Computed values

r2SCAN-D4/SMD//B3LYP-D4 with 12 explicit outer waters gives the reaction [TaO(OH)$_{3}$(H$_{2}$O)$_{2}$] + C$_{5}$H$_{2}$F$_{6}$O$_{2}$ ⇌ [Ta(C$_{5}$HF$_{6}$O$_{2}$)(OH)$_{4}$] + 2 H$_{2}$O in aqueous solution (ligand, in any protonation state: hexafluoroacetylacetonate) (remark: not checked against measurements, and ωB97M-V/SMD's mean absolute error on binding constants is 1.8 log units) a decimal logarithm of the equilibrium constant K at 25 °C of 9.0.
DLPNO-CCSD(T)/CBS//B3LYP-D4 plus ωB97M-V/SMD solvation with no outer waters gives the aqueous equilibrium [MoOF5]⁻ + HF ⇌ [MoF6(OH)]⁻ (remark: not checked against measurements, and ωB97M-V/SMD's mean absolute error on binding constants is 8.1 log units) a decimal logarithm of the equilibrium constant K at 25 °C of -26.7.
PBE0-D3(BJ)/SMD//B3LYP-D4 with 12 explicit outer waters gives the aqueous equilibrium [B(OH)4]⁻ + H4SiO4 ⇌ [B(H3SiO4)(OH)3]⁻ + H2O (ligand, in any protonation state: silicate) (remark: not checked against measurements, and ωB97M-V/SMD's mean absolute error on binding constants is 1.8 log units) a decimal logarithm of the equilibrium constant K at 25 °C of 1.1.
ωB97M-V/SMD//B3LYP-D4 with no outer waters gives the conversion of [Ge(OH)$_{6}$]²⁻ and HF to [GeF(OH)$_{5}$]²⁻ and H$_{2}$O in the aqueous phase (remark: not checked against measurements, and ωB97M-V/SMD's mean absolute error on binding constants is 8.1 log units) a decimal logarithm of the equilibrium constant K at 25 °C of 11.5 and a standard Gibbs free energy of reaction at 25 °C of -65.7 kJ/mol.